Calculated properties

PBEsol run on isolated W adatom on Ru(0001) with 25% In in the top layer (remark: the added element's arrangement is assumed) finished: shortest adatom–Ru bond length at the saddle point of the hop with the lowest activation energy = 2.19 Å, adatom height at the transition state of the easiest hop, relative to the clean surface's outermost atom = 1.07 Å, Bader charge at the transition state of the lowest-barrier hop = 0.37 e, absolute Hirshfeld spin moment of the adatom at the saddle point of the easiest hop = 0.00 μ_B
rev-vdW-DF2//r2SCAN+rVV10 run on α-cristobalite SiO2(101) with 4.9 F atoms per nm², ligand transfer F* + Hhfac → hfac* + HF, which hands hfac to a top Si atom (originally bonded to 3 O and 1 F), 1.63 nm² cell (remark: not checked against measurements) finished: adsorption energy E_ads prior to reaction, with negative values for exothermic adsorption = -0.39 eV, ΔE_rxn (separated reactants → separated products) = 0.90 eV, reaction energy to the adsorbed products, referenced to the separated reactants, excluding desorption = 0.87 eV, energy of the desorbed gaseous product relative to its adsorbed state = 0.04 eV, net reaction energy including product desorption, relative to the separated reactants, for the lowest-energy surface form found = 0.71 eV
r2SCAN+rVV10//PBE0-D3(BJ) run on gas-phase reaction Rh(acac)(cod) → Rh(cod) + acac, acac: acetylacetonate, cod: 1,5-cyclooctadiene (remark: not checked against measurements) finished: reaction enthalpy Δ_rH at T = 298 K = 432.7 kJ mol⁻¹
r2SCAN run on non-crystalline In-Ga oxide of metal composition In:Ga = 3:1, Ga atom (bonded to 4 O; 3.45 Å from the defect) at interstitial H (charge -1; as H on metal; nearest metals In at 1.8 Å, In at 2.0 Å, Ga at 3.3 Å, Ga at 3.4 Å and Ga at 3.5 Å) (remark: not checked against measurements; a learned potential made the glass; usually not the lowest form at this charge; includes a lasting rearrangement of the glass; without the cell's charged background, about 0.2 eV higher per unit of positive charge; with the core hole its sign may differ) finished: Ga 1s binding energy shift in the initial-state approximation, relative to the Ga mean in the pristine film = 0.24 eV, ΔE_B(Ga 1s, initial state) with respect to the same site in the defect-free cell = -0.18 eV
HSE06 run on zinc-blende GaAs [F-43m], oxygen-for-arsenic substitution, in its lowest form at each charge finished: ΔE_form at ε_vol = -1.5% (hydrostatic), q = +1, E_F at VBM = -94 meV, ΔE_form at ε_vol = +1.5% (hydrostatic), q = +1, E_F at VBM = 87 meV, change in defect formation energy at -2% biaxial strain in the (001) plane, most favorable orientation, charge state +1, Fermi level at the VBM = -85 meV, change in defect formation energy at +2% biaxial strain in the (001) plane, most favorable orientation, charge state +1, Fermi level at the VBM = 253 meV, formation energy at -1% strain under [110] uniaxial stress relative to the unstrained crystal, charge state +1, energetically most favourable orientation, Fermi level at the valence band maximum = -15 meV, formation energy at +1% strain under [110] uniaxial stress relative to the unstrained crystal, charge state +1, energetically most favourable orientation, Fermi level at the valence band maximum = 25 meV
ωB97X-D3(BJ) run on gaseous PtBr(CO)⁻, singlet, anion of: bromo(carbonyl)platinum finished: zero-point vibrational energy (ZPVE) = 0.249 eV, minimum harmonic frequency ω_min = 70 cm^-1, highest harmonic frequency ω_max = 2038 cm^-1
ωB97M-V//ωB97X-D3(BJ) run on BH2(NH3)⁺ + H + 2e⁻ channel in electron ionization of gaseous BH3(NH3) (remark: not checked against measurements) finished: 0 K thermochemical threshold energy = 9.92 eV
r2SCAN+rVV10 run on Cu_5/MgO(100) (clean surface), unreacted with the surface (remark: this method missed its lab check; the flat form isn't level) finished: energy of the heaped or upright form less the flat-lying form = -0.64 eV